| crystal | system | functional | remark | result |
|---|---|---|---|---|
| acid hydrolysis of the Si-O bond in Si(OCH2CH3)3-OCH2CH3 by aqueous H3O⁺ | plus 3 explicit H2O, etchant conc. 1 M, proceeding associatively | ωB97M-V/C-PCM//B3LYP-D4 | this method missed its lab check; probably too high, as the hydronium must stay beside the bond | ΔG‡ at 25 °C (maximum rise in G from the reactants or any prior minimum) 74.7 kJ mol⁻¹; common logarithm of the transition-state theory (TST) rate per bond per second in 1 molar etchant at 25 °C -0.3 |
| the aqueous cleavage of the Si-Si bond of SiH2(OH)-SiH2OH (a cluster model of silicon) by HF2⁻ | 3 further explicit waters, etchant at 1 mol/L, associative path | LC-ωPBE-D3(BJ)/SMD//B3LYP-D4 | this method missed its lab check | ΔG‡ at 25 °C (maximum rise in G from the reactants or any prior minimum) 88.2 kJ mol⁻¹; common logarithm of the transition-state theory (TST) rate per bond per second in 1 molar etchant at 25 °C -2.7 |
| aqueous cleavage of the Si-O bond of SiF3-OSi(CH3)3 (a cluster model of a silylated oxide or low-k film) by HF with H3O⁺ | 3 more waters included explicitly, 1 mol dm⁻³ etchant with its components already associated, proceeds associatively | ωB97M-V/C-PCM//B3LYP-D4 | this method missed its lab check | ΔG‡ at 25 °C (maximum rise in G from the reactants or any prior minimum) 80.7 kJ mol⁻¹; decadic logarithm of the Eyring–Polanyi rate per bond in s⁻¹ at 25 °C with the pre-formed etchant complex at 1 mol dm⁻³ -1.3 |
| HF-induced splitting of Ge(SiH3)(OH)2-SiH3 (SiGe model cluster) at its Ge–Si bond with H3O⁺ as co-reactant under aqueous conditions | associative route in 1 M pre-associated etchant with 3 extra explicit solvent waters, an alternative to the lowest-lying route located | r2SCAN-D4/SMD//B3LYP-D4 | this method missed its lab check; ωB97M-V's barriers for Ge and SiGe are far above those from measured etch rates | ΔG‡ at 25 °C (maximum rise in G from the reactants or any prior minimum) 157.4 kJ mol⁻¹ |
| Si–O bond cleavage in the low-k organosilicate cluster model Si(CH3)(OH)2–OSiH3 by HF with H3PO4 in aqueous solution | 3 more waters included explicitly, 1 mol dm⁻³ etchant with its components already associated, proceeds associatively | ωB97M-V/SMD//B3LYP-D4 | this method missed its lab check | ΔG‡ at 25 °C (maximum rise in G from the reactants or any prior minimum) 70.8 kJ mol⁻¹; decadic logarithm of the Eyring–Polanyi rate per bond in s⁻¹ at 25 °C with the pre-formed etchant complex at 1 mol dm⁻³ 0.4 |
| Si-H oxidation step for SiGe in aqueous PAA (peracetic acid) modeled with the Si(GeH3)3-H cluster | +3 explicit H2O, 1 M etchant, 1-step oxidation | LC-ωPBE-D3(BJ)/SMD//B3LYP-D4 | this method missed its lab check; B3LYP-D4 and ωB97M-V disagree, so the saddle may be misplaced | ΔG‡ at 25 °C (maximum rise in G from the reactants or any prior minimum) 160.1 kJ mol⁻¹; common logarithm of the transition-state theory (TST) rate per bond per second in 1 molar etchant at 25 °C -15.2 |
| the aqueous cleavage of the Sn-O bond of Sn(OH)3-OSn(OH)3 (a cluster model of SnO2) by HF | 2 further explicit waters, etchant at 1 mol/L, an alternative to the lowest path found, a path on which the metal first binds the new group | r2SCAN-D4/SMD//B3LYP-D4 | this method missed its lab check; the metal has fewer neighbors than in many solids, so may react far more easily than its film; the metal may hold too few waters; ωB97M-V's barriers on metals are below measured ones; forms with a further bridge, which can be much lower, were left out | ΔG‡ at 25 °C (maximum rise in G from the reactants or any prior minimum) 46.9 kJ mol⁻¹ |
| aqueous cleavage of the Si-Cl bond of Si(OSiH3)(OH)2-Cl (a cluster model of SiO2 with leftover Cl) by water (helped by HF) | plus 3 explicit H2O, etchant conc. 1 M, proceeding associatively | DLPNO-CCSD(T)/CBS//B3LYP-D4 plus ωB97M-V/SMD solvation | this method missed its lab check | ΔG‡ at 25 °C (maximum rise in G from the reactants or any prior minimum) 54.8 kJ mol⁻¹; common logarithm of the transition-state theory (TST) rate per bond per second in 1 molar etchant at 25 °C 3.2 |
| hydrolytic Si–O scission aided by H2SO4(aq) in the Si(CH3)3-OSiH3 cluster representing a low-k SiCOH dielectric | alternative to the most favorable pathway found, direct with no intermediate adduct, 3 additional explicit H₂O, 1 M preformed etchant complex | PBE0-D3(BJ)/SMD//B3LYP-D4 | this method missed its lab check | ΔG‡ at 25 °C (maximum rise in G from the reactants or any prior minimum) 98.6 kJ mol⁻¹ |
| reaction of the SiGe model cluster Si(GeH3)(OH)2-GeH3 with two molecules of HF in water that breaks the Si–Ge bond | 3 more waters included explicitly, 1 mol dm⁻³ etchant with its components already associated, proceeds associatively | ωB97M-V/SMD//B3LYP-D4 | this method missed its lab check; ωB97M-V's barriers for Ge and SiGe are far above those from measured etch rates | ΔG‡ at 25 °C (maximum rise in G from the reactants or any prior minimum) 63.1 kJ mol⁻¹; decadic logarithm of the Eyring–Polanyi rate per bond in s⁻¹ at 25 °C with the pre-formed etchant complex at 1 mol dm⁻³ 1.7 |
| reaction of NH2OH, via its O atom, with the WO3 cluster model WO2(OH)-OWO2OH that breaks the W–O bond in aqueous solution | pathway other than the lowest located, new ligand first coordinates at the metal center, 3 additional waters treated explicitly, 1 molar etchant | r2SCAN-D4/SMD//B3LYP-D4 | this method missed its lab check; the metal has fewer neighbors than in many solids, so may react far more easily than its film; the metal may hold too few waters; ωB97M-V's barriers on metals are below measured ones; forms with a further bridge, which can be much lower, were left out | ΔG‡ at 25 °C (maximum rise in G from the reactants or any prior minimum) 66.3 kJ mol⁻¹ |
| aqueous-phase rupture of the Ga–N linkage in Ga(OH)2(H2O)-NHGa(OH)2(H2O), a cluster mimicking GaN, by HF2⁻ in the presence of NH4⁺ | pathway with the new ligand coordinating to the metal first, 3 additional explicit waters, preformed etchant complex at 1 mol/L | ωB97M-V/SMD//B3LYP-D4 | this method missed its lab check; the metal has fewer neighbors than in many solids, so may react far more easily than its film; the metal may hold too few waters; ωB97M-V's barriers on metals are below measured ones; forms with a further bridge, which can be much lower, were left out | Gibbs energy of activation at 25 °C taken as the largest increase from the reactants or any preceding minimum on or off the reaction path 68.8 kJ mol⁻¹; decadic logarithm of the Eyring–Polanyi rate per bond in s⁻¹ at 25 °C with the pre-formed etchant complex at 1 mol dm⁻³ 0.7 |